First-principles data

compound; symmetry; case; functional; result
Tm2Rh3Al9; Cmcm; -; DFT (r2SCAN); "density 6.48 g/cm^3; formation energy with respect to competing phases -99 meV/atom; density of states at the Fermi energy 0.32 per eV per atom"
orthorhombic TaNiB; Cmcm; (150) slab, NSP calculation; DFT (r2SCAN); WF 4.68 eV
orthorhombic Mn5Fe; Cmmm; (151) slab; DFT (r2SCAN); surface energy γ 2.00 J m-2
LuAlO3; P63cm; -; DFT (r2SCAN); bulk elastic modulus 192 GPa